Simulation summary

| crystal | space group | system | functional | calculated largest gap near E$_F$ [eV] | calculated HOMO-LUMO gap [eV] |
|---|---|---|---|---|---|
| SrScPO | Pmc2$_1$ | N$_{O}$ center, sublattice concentration 1/8 | r²SCAN+D3(BJ) | 1.655 | 0.000 |